First-principles data

At the r2SCAN+rVV10 level, orthorhombic Sr2RhAs (Amm2) shows a spectral reflectance R(λ) at 450 nm of 41 %, a spectral reflectance R(λ) at 550 nm of 47 %, a spectral reflectance R(λ) at 633 nm of 50 % and a spectral reflectance R(λ) at 650 nm of 50 %.